DFT results

Compound, Space group, System, Functional, E_surf [J/m2]
fluorite-type PtAl2, Fm-3m, (111) surface, r2SCAN, 1.29
Mg2AsBr(1 1 0) slab, "I-42d, #122", -, r2SCAN, 0.48
Ca2Fe3RuGe4(0 1 2) slab, "P1, #1", -, r2SCAN, 1.23
VRu3Si2(1 0 0) slab, "Cmcm, #63", -, r2SCAN, 2.02